DFT results

- Ba$_2$AlTaO$_6$ (#225): DFT-LDA heat of formation -3.40 eV atom⁻¹
- ScSb$_3$Se$_2$Te$_4$ (#160): mBEEF (remark: doubtful: it includes the strain energy of another functional's geometry) heat of formation -0.46 eV atom⁻¹
- CuGaW2O6 (R3): r2SCAN meta-GGA heat of formation -1.59 eV atom⁻¹
- Mg$_2$HgZnTe$_2$S$_2$ (#42): r2SCAN meta-GGA heat of formation -0.88 eV atom⁻¹